Sn3Ru2Co4Hf3 (I4/mmm) by r²SCAN => ρ 11.81 g/cm3, energy relative to competing phases 21 meV per atom, cohesive energy 5.50 eV atom⁻¹, N(EF) 0.24 per eV per atom
FeMn3 (Immm) by r²SCAN => ρ 7.28 g/cm3, energy relative to competing phases 47 meV per atom, cohesive energy 3.54 eV atom⁻¹, N(EF) 0.76 per eV per atom
BaSiBi2 (P21) by r²SCAN => ρ 6.89 g/cm3, energy relative to competing phases 88 meV per atom, cohesive energy 3.33 eV atom⁻¹, N(EF) 0.30 per eV per atom
Si4CN4 (Pna21), without spin polarization by r²SCAN => ρ 3.14 g/cm3, cohesive energy 6.06 eV atom⁻¹
Ru3Si (P21/m) by r²SCAN => ρ 10.54 g/cm3, energy relative to competing phases 42 meV per atom, cohesive energy 6.18 eV atom⁻¹, N(EF) 0.53 per eV per atom
IrBiKO6 (P312) by r²SCAN => ρ 5.92 g/cm3, energy relative to competing phases 64 meV per atom, cohesive energy 4.03 eV atom⁻¹
Sn2InCuSiN4 (P-1) by r2SCAN+rVV10 => ρ 6.23 g/cm3, energy relative to competing phases 117 meV per atom, cohesive energy 4.47 eV atom⁻¹
Sn5ZnSr (R3m) by r²SCAN => ρ 5.50 g/cm3, energy relative to competing phases 74 meV per atom, cohesive energy 2.99 eV atom⁻¹, N(EF) 0.12 per eV per atom